First-principles data

r2SCAN on PBEsol geometries predicts that anti-site disordering in Al2 Au1 (space group Fm-3m, No. 225) (long-range order parameter 0.00, where 1 is ordered and 0 random) (remark: the lattice partly rebuilt itself on relaxing; a cell changed shape, which a film might not allow; not fully relaxed) has a g(E$_F$), electronic density of states per atom at the Fermi level of 0.29 states/(eV atom) and an energy per atom relative to the perfect crystal of 0.312 eV atom⁻¹.
PBEsol on rescaled r2SCAN geometries gives a free-standing 0.61 nm diameter [0001] nanowire of Cu2Al3 (space group P-3m1) (10 atoms per repeat, as Al6Cu4) (remark: partly reconstructed from the ideal cut) a Fermi-level density of states D(E$_F$) after broadening (E$_F$ lying in the energy gap) of 0.0236 states/(eV atom).
PBEsol on rescaled r2SCAN geometries gives an isolated 0.77 nm thick (010) slab of Rh1 Si1 (space group Pnma, No. 62) (5 atomic layers) (remark: functionals differ widely on its moments) a g(E$_F$), electronic density of states per atom at the Fermi level of 0.629 states/(eV atom).
LDA on PBEsol geometries gives a random distribution of F on the Ru sublattice of Al1 Ru1 (space group Pm-3m, No. 221) (11.8 per 100 lattice sites, or 24% of the Ru sites) (remark: the lattice partly rebuilt itself on relaxing) a g(E$_F$), electronic density of states per atom at the Fermi level of 0.63 states/(eV atom).
PBEsol + non-self-consistent spin-orbit coupling on rescaled r2SCAN geometries gives an isolated 1.61 nm thick (10-10) slab of Si2 Ta1 (space group P6$_2$22, No. 180) (23 atomic layers, both faces Si-terminated and cut 0.66 Å above the next Si layer) a g(E$_F$), electronic density of states per atom at the Fermi level of 0.448 states/(eV atom).
LDA on PBEsol geometries predicts that a random distribution of Ar on the Cu sublattice of Cu (space group Fm-3m, No. 225) (5.8 per 100 lattice sites) (remark: the lattice partly rebuilt itself on relaxing; a cell changed shape, which a film might not allow) has a g(E$_F$), electronic density of states per atom at the Fermi level of 0.29 states/(eV atom).
PBEsol + non-self-consistent spin-orbit coupling on rescaled r2SCAN geometries predicts that a free-standing 0.67 nm thick (100) film of TaC (space group Fm-3m) (3 atomic layers) has a g(E$_F$), electronic density of states per atom at the Fermi level of 0.326 states/(eV atom).
r2SCAN predicts that an isolated 1.19 nm thick (111) slab of Ag (space group Fm-3m, No. 225) (5 atomic layers, with 6.9 H atoms/nm² adsorbed in an ordered layer on the top face) (remark: the adsorbed layer is unstable against desorbing as molecules) has a DOS at E$_F$ per conductor atom of 0.277 states/(eV atom).
LDA on PBEsol geometries predicts that a random distribution of F on the Rh sublattice of Rh (space group Fm-3m, No. 225) (5.8 per 100 lattice sites) (remark: many defects may have changed form on relaxing) has a g(E$_F$), electronic density of states per atom at the Fermi level of 1.3 states/(eV atom).
PBEsol predicts that a-W$_{36}$Si$_{24}$C$_{40}$ (melt-quenched) (remark: some light atoms bonded to each other; a learned potential made the glass) has an electronic DOS N(ε$_F$) per atom of 0.35 states/(eV atom).
LDA on PBEsol geometries predicts that randomly placed Co atoms on Al sites in Al (space group Fm-3m) (12.0 per 100 lattice sites, begun with parallel moments) has a g(E$_F$), electronic density of states per atom at the Fermi level of 0.42 states/(eV atom).
RPBE on rescaled r2SCAN geometries predicts that a free-standing [100] NW (diameter 1.02 nm) of Al1 Nb3 (space group Pm-3n, No. 223) (24 atoms per repeat, as Al6Nb18) has a g(E$_F$), electronic density of states per atom at the Fermi level of 1.10 states/(eV atom).
LDA on PBEsol geometries gives O atoms randomly occupying interstitial sites in Co2 Si1 (space group Pnma, No. 62) (12.0 per 100 lattice sites, begun with parallel moments) (remark: any ferromagnetism of this host is weak, and may not be real) a g(E$_F$), electronic density of states per atom at the Fermi level of 0.92 states/(eV atom).
PBEsol on rescaled r2SCAN geometries gives an isolated 1.67 nm thick (100) slab of Al2 Pt1 (space group Fm-3m, No. 225) (11 atomic layers, both faces Al-terminated) a g(E$_F$), electronic density of states per atom at the Fermi level of 0.349 states/(eV atom).
r2SCAN on PBEsol geometries predicts that a random distribution of Nb on the Sc sublattice of Al3 Sc1 (space group Pm-3m, No. 221) (12.0 per 100 lattice sites, or 48% of the Sc sites) has a g(E$_F$), electronic density of states per atom at the Fermi level of 0.41 states/(eV atom).
PBEsol on rescaled r2SCAN geometries gives a free-standing 0.4 nm thick (11-20) film of Ni2Al3 (space group P-3m1) (2 atomic layers) a g(E$_F$), electronic density of states per atom at the Fermi level of 0.855 states/(eV atom).
RPBE on rescaled r2SCAN geometries gives an isolated 0.65 nm thick (0001) slab of Os (space group P6$_3$/mmc, No. 194) (3 atomic layers, with 7.7 O atoms/nm² adsorbed in an ordered layer on the top face) a DOS at E$_F$ per conductor atom of 0.840 states/(eV atom).
PBEsol on rescaled r2SCAN geometries predicts that an isolated 2.99 nm thick (111) slab of Hf1 N1 (space group Fm-3m, No. 225) (23 atomic layers, both faces Hf-terminated) (remark: a slightly lower magnetic state may exist) has a g(E$_F$), electronic density of states per atom at the Fermi level of 0.431 states/(eV atom).
RPBE on rescaled r2SCAN geometries predicts that a free-standing 3.12 nm thick (001) film of WSi2 (space group I4/mmm) (24 atomic layers, both faces Si-terminated and cut 1.29 Å above the next W layer) has a g(E$_F$), electronic density of states per atom at the Fermi level of 0.160 states/(eV atom).
RPBE on rescaled r2SCAN geometries predicts that a free-standing [100] NW (diameter 1.48 nm) of Hf1 Si2 (space group Cmcm, No. 63) (39 atoms per repeat, as Hf13Si26) (remark: partly reconstructed from the ideal cut) has a g(E$_F$), electronic density of states per atom at the Fermi level of 0.382 states/(eV atom).
LDA on PBEsol geometries predicts that a random distribution of Sb on the Si sublattice of Co1 Si2 (space group Fm-3m, No. 225) (12.1 per 100 lattice sites, or 18% of the Si sites) has a g(E$_F$), electronic density of states per atom at the Fermi level of 0.29 states/(eV atom).
LDA on PBEsol geometries predicts that a random distribution of Ti on the Al sublattice of Al1 Ir1 (space group Pm-3m, No. 221) (6.1 per 100 lattice sites, or 12% of the Al sites) (remark: a cell changed shape, which a film might not allow) has a g(E$_F$), electronic density of states per atom at the Fermi level of 0.29 states/(eV atom).
RPBE on rescaled r2SCAN geometries gives a free-standing 0.95 nm diameter [0001] nanowire of VSi2 (space group P6222) (36 atoms per repeat, as V12Si24) a g(E$_F$), electronic density of states per atom at the Fermi level of 0.430 states/(eV atom).
RPBE on rescaled r2SCAN geometries predicts that an isolated 2.95 nm thick (110) slab of Al1 Ti1 (space group P4/mmm, No. 123) (indices of the four-atom cell, 21 atomic layers, both faces Al-terminated) (remark: functionals differ widely on its moments) has a g(E$_F$), electronic density of states per atom at the Fermi level of 0.890 states/(eV atom).